First-principles data

crystal & symmetry & case & functional & remark & E_form [eV per atom] \\
\hline
Pt3Lu2Mg2 & No. 166 & - & PET-OMat-S (machine-learned potential) & - & -1.03 \\
Cu3AlTi & No. 160 & 50% unlike-species pairs, R3m ordering & BEEF-vdW & doubtful: it includes the strain energy of another functional's geometry & -0.11 \\